Computed values

Task: estimate the r²SCAN result for Ca4Ga3 (space group R-3m).
Answer: avg. Bader vol. (Ca) 16.8 Å^3 and avg. Bader vol. (Ga) 42.3 Å^3

Q: What does r²SCAN give for Pu2N2F (space group C2/m)?
A: The electron occupation of the 2p subshell per fluorine atom is 5.5 and the centroid of the occupied F 2p PDOS (E_VBM = 0) is -6.93 eV.

Task: estimate the r²SCAN result for LaMgGaGe2 (lanthanum magnesium gallium germanide) (space group P3m1).
Answer: magnitude of the Mg quadrupole coupling constant 1.58 MHz, maximum magnesium nuclear quadrupole resonance (NQR) frequency 0.473 MHz, V_zz at the Ga nucleus -2.62 ×10²¹ V/m², η_Q(Ga) 0.00, magnitude of the Ga quadrupole coupling constant 10.8 MHz and maximum gallium nuclear quadrupole resonance (NQR) frequency 5.42 MHz

Q: What does r²SCAN give for the Ta-Pd-Au compound TaPdAu (space group Imm2)?
A: The average interband contribution to Im(ε) in the 800–2500 nm range is 21.